Computed values

formula & symmetry & case & theory & unit-cell parameter a [Å] & lattice parameter c [Å] & average distance from the impurity site to the 6 nearest atoms [Å] & relative change in volume per atom [%] \\
\hline
hexagonal Ni$_2$Pt$_3$Y & P6/mmm, no. 191 & Co$_{\mathrm{Ni}}$ center, 1 of 12 replaced & r2SCAN & 5.282 & 4.038 & 2.549 & 0.412 \\